## low-density non-crystalline InGaZnO₄ (mass density 5.53 g/cm³), In atom (bonded to 5 O; to 6 O without the defect; 2.64 Å from the defect) at an O vacancy holding one H (charge -1; as H on metal; the missing O was bonded to 2 In and 1 Ga; nearest metals Ga at 2.0 Å, In at 2.6 Å, In at 2.9 Å, Ga at 2.9 Å and Zn at 3.3 Å)
HSE06 on r²SCAN geometries results
remark: such values missed their lab check, which had only other elements; a learned potential made the glass; metals trap two of the electrons, and in HSE06 such forms are almost never as stable as charge +1
C_Q (e²qQ/h) of ¹¹⁵In: 239 MHz

## a-In–Ga–Zn–O with cation ratio In:Ga:Zn = 4:2:3, In atom (bonded to 5 O and 1 H; to 5 O without the defect; 2.25 Å from the defect) at an O vacancy holding two H (charge +2; as one H on metal and a hydroxyl; the missing O was bonded to 3 In; nearest metals In at 2.1 Å, In at 2.5 Å, Zn at 2.8 Å, In at 2.9 Å and Zn at 3.4 Å)
HSE06 on r²SCAN geometries results
remark: such values missed their lab check, which had only other elements; a learned potential made the glass
C_Q (e²qQ/h) of ¹¹⁵In: -358 MHz

## amorphous In-Zn oxide (In:Zn = 2:1), In atom (bonded to 6 O; 3.48 Å from the defect) at an O vacancy holding one H (charge +1; as H on metal; the missing O was bonded to 4 In; nearest metals In at 2.1 Å, In at 2.2 Å, In at 2.6 Å, In at 3.0 Å and In at 3.5 Å)
LAK on r²SCAN geometries results
remark: such values missed their lab check, which had only other elements; a learned potential made the glass; the sign means little, as η is near 1
C_Q (e²qQ/h) of ¹¹⁵In: 184 MHz

## amorphous oxide of In and Ga in the atomic ratio 3:1, In atom (bonded to 5 O and 1 H; to 6 O without the defect; 2.36 Å from the defect) at an O vacancy holding one H (charge -1; as H on metal; the missing O was bonded to 3 In and 1 Ga; nearest metals Ga at 1.3 Å, In at 1.7 Å, In at 2.6 Å, In at 2.6 Å and In at 3.7 Å)
HSE06 on r²SCAN geometries results
remark: such values missed their lab check, which had only other elements; a learned potential made the glass; metals trap two of the electrons, and in HSE06 such forms are almost never as stable as charge +1
C_Q (e²qQ/h) of ¹¹⁵In: 176 MHz

## amorphous In-Ga-Zn oxide (In:Ga:Zn = 1:1:4), In atom (bonded to 5 O; 3.82 Å from the defect) at an O vacancy (charge 0; the missing O was bonded to 4 Zn; nearest metals Zn at 1.5 Å, Zn at 1.8 Å, Zn at 1.9 Å, Zn at 2.8 Å and Zn at 3.3 Å)
LAK on r²SCAN geometries results
remark: such values missed their lab check, which had only other elements; a learned potential made the glass
C_Q (e²qQ/h) of ¹¹⁵In: 244 MHz

## amorphous oxide of In and Ga in the atomic ratio 1:1, In atom (neighbours O at 2.04, 2.07, 2.10, 2.16 and 2.27 Å; nearest metal In at 3.09 Å; 3.1 Å from the defect) at interstitial H (charge +1; as a hydroxyl; nearest metals Ga at 2.4 Å, In at 2.7 Å, Ga at 2.8 Å, In at 2.9 Å and In at 3.1 Å)
LAK on r²SCAN geometries results
remark: such values missed their lab check, which had only other elements; a learned potential made the glass; includes a lasting rearrangement of the glass
C_Q (e²qQ/h) of ¹¹⁵In: -314 MHz
EFG asymmetry parameter η: 0.46

## a-In–Ga–Zn–O with cation ratio In:Ga:Zn = 2:1:1, In atom (bonded to 6 O; 3.86 Å from the defect) at an O vacancy (charge 0; the missing O was bonded to 3 In and 1 Ga; nearest metals In at 1.8 Å, Ga at 1.9 Å, In at 2.6 Å, In at 3.4 Å and In at 3.6 Å)
r²SCAN results
remark: such values missed their lab check, which had only other elements; a learned potential made the glass
C_Q (e²qQ/h) of ¹¹⁵In: -199 MHz
EFG asymmetry parameter η: 0.54

## a-In–Ga–Zn–O with cation ratio In:Ga:Zn = 3:1:2, In atom (bonded to 6 O at 2.07 to 2.24 Å), defect-free quenched configuration #3
r²SCAN with semicore states results
remark: such values missed their lab check, which had only other elements; a learned potential made the glass
C_Q (e²qQ/h) of ¹¹⁵In: -176 MHz

## a-In–Ga–Zn–O with cation ratio In:Ga:Zn = 5:1:6, In atom (bonded to 5 O; to 6 O without the defect; 2.53 Å from the defect) at an O vacancy (charge +2; the missing O was bonded to 4 In; nearest metals In at 1.7 Å, In at 2.1 Å, In at 2.3 Å, In at 2.5 Å and Zn at 3.2 Å)
r²SCAN results
remark: such values missed their lab check, which had only other elements; a learned potential made the glass; includes a lasting rearrangement of the glass
C_Q (e²qQ/h) of ¹¹⁵In: -96 MHz
EFG asymmetry parameter η: 0.86

## amorphous In-Ga-Zn oxide (In:Ga:Zn = 4:1:1), In atom (with a share of the trapped electrons; neighbours O at 2.06, 2.10 and 2.16 Å; nearest metal In at 2.90 Å; 3.69 Å from the defect) at an O vacancy holding one H (charge -1; as H on metal; the missing O was bonded to 4 In; nearest metals In at 1.8 Å, In at 2.0 Å, In at 2.6 Å, In at 2.8 Å and In at 3.4 Å)
LAK on r²SCAN geometries results
remark: such values missed their lab check, which had only other elements; a learned potential made the glass; it may ionize in a larger cell; metals trap two of the electrons, and in HSE06 such forms are almost never as stable as charge +1
C_Q (e²qQ/h) of ¹¹⁵In: 119 MHz
EFG asymmetry parameter η: 0.61

## a-In–Ga–Zn–O with cation ratio In:Ga:Zn = 5:1:3, In atom (bonded to 5 O; 3.70 Å from the defect) at an O vacancy (charge +2; the missing O was bonded to 3 In; nearest metals In at 2.1 Å, In at 2.4 Å, In at 2.5 Å, Ga at 3.1 Å and Zn at 3.5 Å)
HSE06 on r²SCAN geometries results
remark: such values missed their lab check, which had only other elements; a learned potential made the glass
C_Q (e²qQ/h) of ¹¹⁵In: 87 MHz

## am-In₂O₃, In atom (bonded to 5 O; to 4 O without the defect; 3.60 Å from the defect) at an O vacancy (charge +2; the missing O was bonded to 4 In; nearest metals In at 2.2 Å, In at 2.3 Å, In at 2.3 Å, In at 2.7 Å and In at 3.6 Å)
LAK on r²SCAN geometries results
remark: such values missed their lab check, which had only other elements; a learned potential made the glass; includes a lasting rearrangement of the glass
C_Q (e²qQ/h) of ¹¹⁵In: -202 MHz

## amorphous In-Ga-Zn oxide (In:Ga:Zn = 10:1:1), In atom (bonded to 5 O; 3.82 Å from the defect) at an O vacancy (charge +2; the missing O was bonded to 3 In; nearest metals In at 1.9 Å, In at 2.2 Å, In at 2.6 Å, In at 3.5 Å and In at 3.7 Å)
LAK on r²SCAN geometries results
remark: such values missed their lab check, which had only other elements; a learned potential made the glass; the structure isn't a minimum in HSE06; includes a lasting rearrangement of the glass
C_Q (e²qQ/h) of ¹¹⁵In: -216 MHz